Crystal	System	Method	Remark	Result
(010)-oriented β-Ga2O3 with a hydroxylated surface (terminal OH: 5.8 × 10¹⁴ cm⁻², bridging OH: 5.8 × 10¹⁴ cm⁻²)	surface O atom (bonded to 2 Ga, and to Zr of the adsorbate; 1.6 Å below the adsorbate-free surface's top heavy atom) beside the adsorbed product of the step O-H* + Zr(NMe2)4 → O-Zr(NMe2)3* + HNMe2, coverage 0.73 per nm²	r2SCAN on r2SCAN+rVV10 geometries	the product may have lower forms	Bader charge of O (ground state) -1.31 e; Bader charge of O (with the core hole, counting its charge) -0.79 e
Ru growth on Ru(10-15) by thermal ALD with sequential pulses of Ru(η6-ethylbenzene)(η4-1,3-cyclohexadiene) and O2	doses: 10 Pa for 2 s then 100 Pa for 10 s, with 5 s purges, PhEt: ethylbenzene, chd: 1,3-cyclohexadiene	a mean-field microkinetic model on r2SCAN+rVV10//rev-vdW-DF2 (worse than guessing on published processes)	this model missed its lab check; every site acts as a step edge in the model; the precursor already loosens a ligand as it lands; the model has no sink for the precursor's carbon, so any that stays limits growth; saturation is unsure, as dense layers rebuild the surface; unlimited, CVD-like growth from an endless supply of gas, with solid C favoured	net Ru growth per cycle (300 °C) 180 atoms/nm²
the gas-phase abstraction Cu(iPr-amd) + NH2 → Cu(CH3CH(CH2)NC(CH3)NCH(CH3)CH3) + NH3	iPr-amd: N,N'-diisopropylacetamidinate	PW6B95-D3(BJ)//ωB97X-D3(BJ)	the same calculation in ωB97M-V missed its lab check on transition metals' reaction enthalpies	reaction enthalpy at 298 K -59.4 kJ/mol
a free-standing (101) film of 6 cation layers cut from anatase (I41/amd) TiO2	2×1 cell, bare, doped with 1 Mg for Ti and 1 O vacancy per 39 Å² cell, dopants in the outermost cation layer	r2SCAN+rVV10	not checked against measurements; the k-mesh can miss a band edge	ionisation energy (face near the dopants) 7.15 eV; ionisation energy (far face) 7.66 eV; electron affinity (face near the dopants) 4.53 eV; electron affinity (far face) 5.05 eV; calculated band gap (counting any surface states) 2.6 eV
the first transition state in the aqueous cleavage of the Si-N bond of SiF3-N(CH3)SiH3 (a cluster model of SiCN) by water	3 further explicit waters, in pure water, associative path; at this point: Si-O forms	ωB97M-V/SMD//B3LYP-D4	-	Si-N Wiberg bond order (bond to the leaving group) 0.81; intrinsic atomic orbital charge on the central Si 2.01 e; intrinsic atomic orbital charge on the leaving N -1.04 e; Si-O Wiberg bond order (forming bond) 0.20
polar orthorhombic Pca21 phase of Hf0.5Zr0.5O2 with selenium on 3.12% of the anion sites	stress-free, one quasi-random Hf16Zr16O62Se2 cell, uniform polarization reversal with oxygen crossing the cation planes, through Pbcm	DFT-PBEsol	not checked against measurements	switching barrier 94.1 meV per formula unit; energy of the reversed state relative to the start, with the dopants left in place -0.9 meV per formula unit; spontaneous polarization (half the charge switched along c) 56.9 μC/cm²
amorphous In-Ga-O with In:Ga = 1:2	O atom (neighbours Ga at 1.87 Å (which has 4 O), In at 2.11 Å (5 O), In at 2.19 Å (6 O); 2.53 Å from the defect) at an O vacancy (charge +2; the missing O was bonded to 3 Ga; nearest metals Ga at 1.9 Å, Ga at 2.2 Å, Ga at 2.6 Å, In at 2.8 Å and Ga at 3.1 Å)	LAK on r2SCAN geometries	such values missed their lab check; a learned potential made the glass; includes a lasting rearrangement of the glass	quadrupole coupling C_Q of ¹⁷O 4.20 MHz; field-gradient asymmetry η 0.22
diffusion of Ru along the fcc Cu Σ5 (310)[001] symmetric tilt GB	-	DFT (r2SCAN)	this method missed its lab check	energy of the substitutional Ru above the most stable state of Ru there 0.00 eV; energy of the pair of substitutional Ru and a vacancy on Cu sites above the most stable state of Ru there 0.70 eV; energy of the Ru interstitial or interstitialcy above the most stable state of Ru there 0.32 eV
orthorhombic (Pca2_1) HfO2(001) ferroelectric capacitor with Mo(110) electrodes at zero bias	8 cation planes thick, bcc Mo strained to fit the film, abrupt single-domain model, polarization counted from cubic fluorite, with 1/2 O added and 1/2 H added for each outermost cation at its top interface, polarized away from the top interface	RPBE on r2SCAN+rVV10 geometries	not checked against measurements	out-of-plane electric field in the film (negative if it opposes the polarization) 2.3 MV/cm
TiN(100) clean surface	reaction NH3 → NH2* + H* (dissociative adsorption), 1.16 nm² cell	transition-state theory on rev-vdW-DF2//r2SCAN+rVV10	r2SCAN+rVV10 missed its lab check on barriers; its electronic state is in doubt	log10 of the rate constant of crossing the barrier in s⁻¹ (from the adsorbed state, 400 °C) 5.2
parallel bilayer of CdI2-type ZnBr2 on PtSe2 in AbC CaB stacking	sites lettered from the bottom, anions in capitals, strained to a common lattice	HSE06-D3(BJ) on r2SCAN+rVV10 geometries	not checked against measurements	electrostatic potential step (vacuum above minus below) 69.3 mV
1T-HfS2	platinum interstitial, with the pure elements as reservoirs	r2SCAN+rVV10 with HSE06 band edges	a lower state may be missing; not checked against measurements	formation energy with Fermi level in mid gap 0.82 eV; most stable charge with Fermi level in mid gap 0.00 e